We ran HSE06 hybrid DFT on an O vacancy with added S near the interface of amorphous Al2O3 on β-Ga2O3(-201) (a-Al2O3 side of interface 1, d = 1.1 Å) (remark: one site in one model; the passivant doesn't stay bonded at the defect; includes a wider rearrangement of the stack; this method missed its lab check) and found that its thermodynamic transition level ε(+4/+2) relative to the β-Ga2O3 VBM is 1.87 eV.